Simulation summary

a mean-field microkinetic model on rev-vdW-DF2 (worse than guessing on published processes) run on NiSi-on-NiSi(111) ALD (thermal, Ni/Si-terminated starting surface, Ni(tmeda)Cl2 → Si2Cl6 → H2), doses: 10 Pa for 2 s then 100 Pa for 10 s then 100 Pa for 10 s, with 5 s purges, tmeda: tetramethylethylenediamine (remark: this model missed its lab check; growth from the precursor alone may be false; the model has no sink for the precursor's carbon, so any that stays limits growth; some by-products' volatility is assumed; no growth of NiSi; that may be false, as this functional puts deposition too far uphill; not yet steady) finished: net growth per cycle (GPC) of Ni at 100 °C = 0.012 atoms/nm², net growth per cycle (GPC) of Si at 100 °C = 0.00 atoms/nm²
ωB97M-V/SMD//B3LYP-D4 with no outer waters run on aqueous [Zr(C2H4NO2)2(OH)2(H2O)], capped octahedral, singlet, ligand bound by 2 amine N and 2 carboxyl O; ligand, in any protonation state: glycinate finished: partial charge on Zr from IAO population analysis = 1.71 e, mean intrinsic atomic orbital charge per glycinate ligand = -0.46 e, IAO fragment charge of coordinated H2O = 0.17 e, IAO group charge averaged over the hydroxide ligands = -0.48 e, maximum hydrogen IAO charge = 0.435 e
LAK with a full core hole on r2SCAN geometries run on amorphous mixed oxide of indium, gallium and zinc in the atomic proportions 5:1:6, O atom (neighbours Zn at 1.95 Å (which has 4 O), Zn at 1.98 Å (4 O), Zn at 1.99 Å (3 O), Zn at 2.00 Å (4 O); 2.34 Å from the defect) at an O vacancy (charge 0; the missing O was bonded to 1 In and 3 Zn; nearest metals In at 1.5 Å, Zn at 1.8 Å, Zn at 1.9 Å, Zn at 2.6 Å and Zn at 3.0 Å) (remark: such values missed their lab check; a learned potential made the glass) finished: O K-edge XAS onset shift vs. the same atom in the defect-free structure = -0.05 eV, shift of the intensity-weighted mean energy of the O K-edge absorption vs. the same atom with the defect absent = -0.41 eV
DFT-HSE06 run on SiO2 on biaxially strained Si0.75Ge0.25(001) (in-plane lattice constant of Si), Si dangling bond (backed by two Si and one Ge, a centre of the Pb family) near the interface, 0.9 Å deep in Si0.75Ge0.25, measured from interface 1 (remark: one site in one model; this method failed its lab check on Si and SiC) finished: 0/-1 trap level above the Si0.75Ge0.25 valence band edge = 0.56 eV, (0/-1) charge transition level below the CBM of Si0.75Ge0.25 = 0.35 eV, thermodynamic charge-state transition energy (0/-1) measured from the valence band top of amorphous SiO2 = 4.31 eV, trap depth below the conduction band of amorphous SiO2, 0/-1 transition = 3.17 eV
LAK on r2SCAN geometries run on amorphous mixed oxide of indium, gallium and zinc in the atomic proportions 2:1:2, In atom (bonded to 5 O; 3.86 Å from the defect) at an O vacancy (charge +2; the missing O was bonded to 2 In, 1 Ga and 1 Zn; nearest metals Ga at 2.1 Å, Zn at 2.4 Å, In at 2.4 Å, In at 2.6 Å and Ga at 3.2 Å) (remark: such values missed their lab check, which had only other elements; a learned potential made the glass) finished: C_Q (e²qQ/h) of ¹¹⁵In = -315 MHz
HSE06 on r2SCAN+rVV10 geometries run on GaN in the sodium chloride structure with Zn occupying 12.5% of the cation positions and 4.17% of the N positions left vacant to balance the charge, zero pressure, one Ga42Zn6N46 SQS (remark: not checked against measurements) finished: VBM relative to wurtzite, aligned at the anions = 0.13 eV, CBO with respect to the wurtzite phase (anion-aligned, positive if higher than in wurtzite) = 0.52 eV
transition-state theory on ωB97M-V//r2SCAN+rVV10 run on Ge(110) surface covered with adsorbed hydrogen, reaction Si3H8(g) + H* → Si2H5* + SiH4(g) (exchange with a surface group; the molecule's Si atom gives one of its own H atoms to the leaving group, and takes the surface's) at a surface Ge atom, 1.36 nm² surface cell (remark: not checked against measurements) finished: log rate (base 10, s⁻¹ per free site) with the gas at 1 Torr as the initial state, at 300 °C = -10.5, log rate (base 10, s⁻¹ per free site) with the gas at 1 Torr as the initial state, at 400 °C = -8.7, log rate (base 10, s⁻¹ per free site) with the gas at 1 Torr as the initial state, at 500 °C = -7.4, log10 of the rate constant in s⁻¹ from the adsorbed state at 300 °C = -2.6, log10 of the rate constant in s⁻¹ from the adsorbed state at 400 °C = -0.4, log10 of the rate constant in s⁻¹ from the adsorbed state at 500 °C = 1.2
transition-state theory on rev-vdW-DF2//r2SCAN+rVV10 run on amorphous Ta2O5 with 4.7 OH/nm², reaction O-H* + Hf(MeCp)2Me(OMe) → O-Hf(MeCp)2(OMe)* + CH4 (Hf(MeCp)2Me(OMe) = methoxo(methyl)bis(methylcyclopentadienyl)hafnium), 1.27 nm² supercell, gas pressure 10 Pa (remark: this method missed its lab check on sticking probabilities; one patch of a glass that a learned potential made; the adsorbed molecule has a nearly broken bond; the slab has a lower form) finished: log10 of the site-normalised net rate (s⁻¹) at 150 °C, parallel reactions not considered = 4.1, log10 of the site-normalised net rate (s⁻¹) at 250 °C, parallel reactions not considered = 4.0, log10 of the site-normalised net rate (s⁻¹) at 350 °C, parallel reactions not considered = 3.3, log10 of the site-normalised net rate (s⁻¹) at 450 °C, parallel reactions not considered = 2.2
r2SCAN-D4/SMD//B3LYP-D4 run on Si–O bond cleavage in Si(OH)2F-OSiH3 (SiO2 cluster model) by two HF molecules in aqueous solution, 3 additional explicit water molecules, 1 M preassociated etchant, associative pathway (remark: this method missed its lab check) finished: ΔG(separated reactants → reactant complex) at 25 °C = 12.6 kJ mol⁻¹, free energy of TS1 with respect to the isolated reactants at 25 °C (Si–F formation with 4 H transfers) = 37.0 kJ mol⁻¹, ΔG of the first intermediate (adduct) vs. separated reactants at 25 °C = 13.9 kJ mol⁻¹, ΔG‡ of TS2 (2 H transfers) measured from the separated reactants at 25 °C = 9.9 kJ mol⁻¹, second-intermediate free energy referenced to the free reactants (adduct, 25 °C) = 13.9 kJ mol⁻¹, Gibbs free energy of TS3 (Si-O bond cleavage and H transfer) relative to the separated reactants at 25 °C = 40.0 kJ mol⁻¹
r2SCAN ΔSCF on r2SCAN+rVV10 geometries run on dehydrated amorphous SiO2 with strained, exposed Si sites and 1.4 free OH/nm², C atom (in C4H10Ga; bonded to 2 H, C and Ga; one of 2 alike) of reacted GaEt3 (split into C4H10Ga (on O) and C2H5 (on Si)), 0.69 nm⁻² coverage (remark: not checked against measurements; one small patch, and a learned potential made the glass; the surface is metastable, as it has a lower form; other products may be lower) finished: core-level C 1s binding-energy shift (relative to C bonded to 2 H, C and Ga in gaseous GaEt3) = 0.07 eV, initial-state part of the C 1s shift (relative to C bonded to 2 H, C and Ga in gaseous GaEt3) = 0.78 eV, final-state (screening) part of the C 1s shift (relative to C bonded to 2 H, C and Ga in gaseous GaEt3) = -0.71 eV
CCSD(T)//ωB97X-D3(BJ) run on AlH(CH3)2 + SiH3N(CH3)2 → AlH(N(CH3)2)(CH3) + SiH3CH3 (ligand exchange, gas phase) (remark: not checked against measurements) finished: activation enthalpy ΔH‡ at 298 K for the singlet pathway from isolated reactants = 6.9 kJ mol⁻¹
PBEsol + Boltzmann transport with electron-phonon scattering run on fcc La (Fm-3m) (remark: the structure isn't fully relaxed; the lattice has imaginary phonons at 295 K in one or more functionals; the mean free path is too short for Boltzmann transport to be reliable; the phonons aren't converged) finished: phonon contribution to the electrical resistivity at 295 K = 96.4 micro-ohm cm, λ_mfp at 295 K, from ρλ/ρe-ph = 0.728 nm
r2SCAN with HSE06 band edges + a polaron self-interaction correction run on monoclinic HfO2 (P21/c), Ba on Hf's site, in the growth that favours it most, with chemical potentials relative to the elements of -5.74 eV for Ba and -9.21 eV for Hf (remark: not converged with the cell's size; not checked against measurements) finished: defect formation energy ΔHD,q (q = -1, EF = EV) = 7.07 eV
LAK on r2SCAN geometries run on a-In-Zn-O (cation ratio In:Zn = 1:1), In atom (neighbours O at 2.08, 2.10, 2.13, 2.17 and 2.21 Å; nearest metal In at 3.23 Å; 4.84 Å from the defect) at an O vacancy (charge +1; the missing O was bonded to 2 In and 1 Zn; nearest metals In at 2.0 Å, Zn at 2.1 Å, In at 2.3 Å, In at 3.1 Å and Zn at 3.8 Å) (remark: not checked against measurements; a learned potential made the glass; it may ionize in a larger cell; the isotropic part lacks core polarization; this form is never the stable one in HSE06) finished: ¹¹⁵In isotropic hyperfine coupling constant = 50.1 MHz, ¹¹⁵In hyperfine interaction along the principal axis of weakest coupling = 47.2 MHz, principal ¹¹⁵In hyperfine coupling constant of intermediate magnitude = 48.2 MHz, principal ¹¹⁵In hyperfine coupling constant of greatest magnitude = 54.9 MHz
rev-vdW-DF2 run on 5-layer stack of WS2 in AbA BcB CaC AbA BaB stacking, stacking sequence read from the bottom up, capital letters denote anions (remark: not checked against measurements) finished: interlayer distance between the facing atomic planes of layers 1 and 2 from the bottom = 3.051 Å, interlayer distance between the facing atomic planes of layers 2 and 3 from the bottom = 3.050 Å, interlayer distance between the facing atomic planes of layers 3 and 4 from the bottom = 3.050 Å, interlayer distance between the facing atomic planes of layers 4 and 5 from the bottom = 3.056 Å
BEEF-vdW on rescaled rev-vdW-DF2 geometries run on P in place of one Si atom in the top plane of the Si-terminated C49-TiSi2(021) surface, axes a < c < b (remark: the same calculation in rev-vdW-DF2 missed its lab check on pure metals; the real surface would probably be partly covered by its own adatoms) finished: formation energy of substitutional P at the Si site relative to PH3(g) − 3/2 H2(g) and Si(s) = -1.29 eV, ΔE_seg (this site minus the equivalent site at 5.4 Å depth) = -0.87 eV